rev-vdW-DF2 run on solid Cd(C11H22N2PSSe)2 (C11H22N2PSSe has SMILES CC(C)P(=S)(N=C([Se-])N1CCCC1)C(C)C), disordered molecular crystal modeled as ordered, space group P-1, 2 formula units in the primitive cell finished: average cadmium–sulfur bond length = 2.571 Å, average cadmium–selenium bond length = 2.645 Å, shortest nonbonded H...H distance between molecules = 2.15 Å, shortest intermolecular S···H distance = 2.84 Å, shortest intermolecular C···H distance = 2.77 Å, shortest intermolecular Cd···C distance = 4.01 Å